Calculated properties

NaGaI2 in Cmcm was studied in r2SCAN+rVV10, where its volume per atom equals 32.5 A^3/atom.
Within r2SCAN meta-GGA, tetragonal Ir4Ga4Sn in P4mm (NM calculation) is found to have a volume per atom of 15.3 A^3/atom.